DFT results

Q: What does r2SCAN+SOC give for electrons in SrGe(PO4)2 (C2/c)?
A: The thermopower at 300 K for a doping level of 1e+18 cm⁻³ is -440 uV/K, the thermopower at 300 K for a doping level of 1e+19 cm⁻³ is -247 uV/K, the thermopower at 300 K for a doping level of 1e+20 cm⁻³ is -90 uV/K and the thermopower at 300 K for a doping level of 1e+21 cm⁻³ is -48 uV/K.

Task: estimate the r2SCAN+U result for SrFe2(SeO3)4 (P2/m) (at 300 K).
Answer: median heat-carrier MFP 28 nm, median group velocity of heat-carrying phonons 2.7 km s⁻¹ and κ-weighted median phonon relaxation time 10 ps

Q: What does r2SCAN meta-GGA give for IrSiS (P21/c)?
A: The root mean square displacement (RMSD) of S along the crystallographic a axis at 298 K is 0.062 angstrom, the r.m.s. amplitude of vibration of sulfur parallel to the b axis at 298 K is 0.060 angstrom and the root-mean-square displacement of sulfur along the c axis at 298 K is 0.061 angstrom.

Q: What does r2SCAN+SOC give for free holes in rock-salt LaN (remark: The undoped crystal's own electrons and holes change the coefficient by 10 μV/K or more up to 10¹⁹ per cm³ at 300 K, up to 10²⁰ at 600 K and up to 10²⁰ at 900 K, and the second set's often at heavier doping and lower temperature too. Those values, of which some even have their sign reversed, hang on the gap, and on giving electrons and holes the same relaxation time. r2SCAN usually makes a gap too narrow. HSE06 gives these bands a gap of 0.65 eV)?
A: The maximum S²σ/τ at 300 K for abs(S) ≥ 100 μV/K is 15 ×10¹⁰ W/(m K² s).

Q: What does r2SCAN+rVV10 and r2SCAN give for PrKGeSe4 (P21)?
A: The stiffness matrix element C46 is 0.2 GPa.

Q: What does r2SCAN+SOC give for free holes in PdZnLa2O6 (P21/c)?
A: The maximum PF/τ at 300 K is 11 ×10¹⁰ W/(m K² s), the maximum PF/τ at 600 K is 16 ×10¹⁰ W/(m K² s) and the maximum PF/τ at 900 K is 17 ×10¹⁰ W/(m K² s).

Task: estimate the r2SCAN+SOC result for Sr2PdF6 (Cmce) (remark: The holes are so heavy that they may hop rather than move in bands, which the calculation assumes).
Answer: undoped Seebeck coefficient at 900 K -216 uV/K

Task: estimate the r2SCAN+U result for AgZnFeF6 (P-31c) (at 300 K).
Answer: intragrain lattice thermal conductivity along a for a grain size of 100 nm 1.7 W/(m·K), b-axis κ_ph within one 100 nm crystallite 1.7 W/(m·K) and c-axis κ_ph within one 100 nm crystallite 0.87 W/(m·K)

Task: estimate the r2SCAN+U result for CoRh2O4 (Fd-3m).
Answer: one-dimensional r.m.s. amplitude of vibration of cobalt atoms at 0 K 0.040 angstrom, one-dimensional r.m.s. amplitude of vibration of rhodium atoms at 0 K 0.029 angstrom and one-dimensional r.m.s. amplitude of vibration of oxygen atoms at 0 K 0.050 angstrom

Q: What does r2SCAN meta-GGA give for Ba2GeS3F2 (Pnma) (temperature: 600 K)?
A: The frequency ω at which the normalized cumulative κ_L of 100 nm grains reaches 50% is 45 cm^-1 and the frequency ω at which the normalized cumulative κ_L of 100 nm grains reaches 90% is 142 cm^-1.

Task: estimate the r2SCAN and r2SCAN+rVV10 result for Cs2Te3 (Cmc21).
Answer: refractive index for light polarized along the a axis 3.222, index of refraction for b-polarized light 2.007 and refractive index for light polarized along the c axis 2.840

Q: What does r2SCAN+SOC give for free holes in TiAgLaO4 (P4/nmm)?
A: The thermopower at 900 K for a doping level of 1e+18 cm⁻³ is 795 uV/K, the thermopower at 900 K for a doping level of 1e+19 cm⁻³ is 597 uV/K, the thermopower at 900 K for a doping level of 1e+20 cm⁻³ is 400 uV/K and the thermopower at 900 K for a doping level of 1e+21 cm⁻³ is 209 uV/K.